β-Si3N4(0001) carrying 6.0 F nm⁻² and 6.0 NH nm⁻², C atom (bonded to H, O and 2 C) of intact adsorbed AlMe2(OiPr), θ = 0.67 nm⁻² by r2SCAN+rVV10 (remark: at best metastable, as a reacted form is lower) -> d(C–H) 1.10 Å, d(C–O) 1.42 Å, d(C–C) 1.52 Å, vertical distance above the highest heavy atom of the adsorbate-free surface 2.3 Å
CH2CHNH2 on Co/Si-terminated CoSi2(110) by rev-vdW-DF2 (remark: this method missed its lab check) -> adsorption energy (negative values indicate binding) -1.54 eV, E_f [CH4(g)/NH3(g)/H2(g) reference] 1.26 eV
α-cristobalite SiO2(101) surface with 4.9 single silanol groups per nm², intact adsorbed HfCp2Cl2, θ = 0.61 nm⁻² by r2SCAN on r2SCAN+rVV10 geometries -> vacuum level (VL) shift due to the adsorbate, referenced to the adsorbate-free surface -0.25 eV
GaN, manganese–lithium complex (Mn_{Ga}–Li_{Ga}), charge +1, spin 1/2, about Cs symmetry, nucleus: Ga with 4 N at 1.92 to 2.00 Å, 3.17 Å from the atom with the most spin, mean of 2 alike by HSE06 (remark: the ground state is unsure; may not be the lowest state of this charge; may be spin-contaminated; the isotropic part lacks core polarization) -> smallest-magnitude principal value of the ⁶⁹Ga hyperfine tensor 60.6 MHz, ⁶⁹Ga A-tensor eigenvalue of intermediate magnitude 61.9 MHz, principal value of A(⁶⁹Ga) with the greatest magnitude 74.2 MHz
SiH3N(CH3)2* → N(CH3)2* + SiH3* on silicon-terminated tetragonal MoSi2(112) with 8.1 preadsorbed CO/nm², surface cell area 1.24 nm² by harmonic transition-state theory on rev-vdW-DF2 (remark: this method missed its lab check on clean surfaces' barriers; the surface itself rearranges; the layer rearranges into a lower form than its reference; the layer has a lower arrangement that the search missed; counts from the reactant's rearranged layer; the top may be too high, as its layer is in a higher form than the reactant's; may include a further rebuilding of the surface; may be too fast, as any rise to the separated fragments isn't counted) -> log10 k_fwd (s⁻¹) at 200 °C -14.5, log10 k_fwd (s⁻¹) at 300 °C -10.1, log10 k_fwd (s⁻¹) at 400 °C -7.1
reaction Ir(EtCp)(chd)* → Ir(EtCp)* + chd* on Ir(111) precovered with 5.6 CO per nm², 1.61 nm² cell, chd: 1,3-cyclohexadiene by harmonic transition-state theory on rev-vdW-DF2 (remark: this method missed its lab check on clean surfaces' barriers; the barrier may be too high, as the path starts above the reactants' lowest state; DFT didn't follow the whole path; may be too fast, as any rise to the separated fragments isn't counted) -> log10 k_fwd (s⁻¹) at 200 °C -1.5, log10 k_fwd (s⁻¹) at 300 °C 1.0, log10 k_fwd (s⁻¹) at 400 °C 2.8
elementary step SiHCl3* → SiCl3* + H* on CoSi(100) (Co/Si termination, Cl precoverage 8.5 nm⁻²), surface cell area 1.17 nm² by rev-vdW-DF2 (remark: this method missed its lab check on clean surfaces' barriers; the layer rearranges into a higher form than its reference, and a lower one may exist; any barrier to entering the layer is left out) -> apparent activation energy relative to the gas-phase reactant 1.56 eV
ZrSiO4 (space group No. 141), vacancy–fluorine complex (V_{Zr}–F_{O}), ground-state configuration in each charge state by DD-r2SCAN (remark: not checked against measurements) -> P_min (q = -3, EF at VBM), lowest principal value of the elastic dipole tensor Pij (P > 0 for expansion) 9.9 eV, second-largest principal value of the elastic dipole tensor Pij at q = -3 with the Fermi level at the valence band edge (positive sign for expansion) 12.3 eV, maximum eigenvalue of the elastic dipole tensor Pij for q = -3 and EF = E_VBM (positive = expansive) 22.5 eV
CH3 on NiAl(110) with mixed Al/Ni termination and a Me-amd precoverage of 3.0 per nm², 1.64 nm² cell, Me-amd: N,N'-dimethylacetamidinate by optB88-vdW//rev-vdW-DF2 (remark: the same calculation in rev-vdW-DF2 missed its lab check on clean surfaces) -> adsorption energy (negative values indicate binding) -1.51 eV
ZnMgSe2 (space group No. 115), substitutional strontium on the zinc site (Sr_{Zn}), ordered phase of the alloy by r2SCAN+rVV10 -> Bader charge of the Sr atom in charge state 0 1.50 e
NaCl-type AlN with 8.33% In and 8.33% Lu substitution on the cation sublattice, unstressed, disorder represented by a single Al40In4Lu4N48 quasirandom cell by r2SCAN+rVV10 -> effective coordination number of Al 5.8, average first-shell bond length of Al 2.051 Å, effective coordination number of Lu 5.9, average first-shell bond length of Lu 2.212 Å, effective coordination number of In 5.8, average first-shell bond length of In 2.190 Å
gas-phase protolysis of the aluminum complex Al(CH3CH(CH3)O)(CH3)2 by CH3CH2OH to give Al(CH3CH(CH3)O)(CH3CH2O)(CH3) + CH4 by transition-state theory with Eckart tunneling on r2SCAN-D4//ωB97X-D3(BJ) (remark: the same calculation in ωB97M-V missed its lab check on rates; overstated, as the saddle lies below the reactants) -> log10 of the bimolecular rate constant in cm³/(molecule·s) at 100 °C (high-pressure limit) -11.7, log10 of the bimolecular rate constant in cm³/(molecule·s) at 200 °C (high-pressure limit) -12.6, log10 of the bimolecular rate constant in cm³/(molecule·s) at 300 °C (high-pressure limit) -13.2, log10 of the bimolecular rate constant in cm³/(molecule·s) at 400 °C (high-pressure limit) -13.6